Calculated properties

DFT-r2SCAN gives HfRh4Zn2Ge in P4/mmm a Hf 5d contribution to N(E_F) in states per eV per Hf atom of 0.15, a Rh 4d contribution to N(E_F) in states per eV per Rh atom of 0.21, a Zn 3d contribution to N(E_F) in states per eV per Zn atom of 0.004, a Ge 4s contribution to N(E_F) in states per eV per Ge atom of 0.065 and a Ge 4p contribution to N(E_F) in states per eV per Ge atom of 0.15.